DFT results

r²SCAN gives ZrPd3 in P63/mmc a density of 10.64 g/cm³, an energy above competing phases of 19 meV/atom, a cohesive energy of 5.32 eV/atom and a states at Fermi level of 0.37 per eV per atom.
r²SCAN predicts that wurtz-stannite Cu2FeSiS4 has a density of 3.94 g/cm³, an energy above competing phases of -11 meV/atom and a cohesive energy of 4.19 eV/atom. In the lab, it shows a density of 3.85 g/cm³ (orthorhombic, calculated from X-ray cell).
r²SCAN predicts that Li10Ag2O7 in I-4m2, tetragonal has a density of 3.70 g/cm³, an energy above competing phases of 61 meV/atom, a cohesive energy of 3.76 eV/atom and a states at Fermi level of 0.09 per eV per atom.
r²SCAN+U+rVV10 predicts that FeBr2 in Pnnm, orthorhombic has a density of 4.82 g/cm³ and an energy above competing phases of 45 meV/atom. In the lab, FeBr2 (phase not stated) shows a density of 4.636 g/cm³ (298 K, hexagonal crystals).